DFT results

Compound	Case	Theory	Remark	⁷³Ge Fermi contact hyperfine interaction [MHz]	Anisotropic ⁷³Ge hyperfine coupling constant b (A∥ = a + 2b) [MHz]
Ge (germanium)	substitutional vanadium, at the measured lattice, charge -1, spin 1, about Td symmetry, nucleus: Ge with 4 Ge at 2.44 to 2.45 Å, 4.02 Å from the atom with the most spin, mean of 12 alike	DD-PBE0 on HSE06 geometries	the isotropic part lacks core polarization	-4.56	-0.04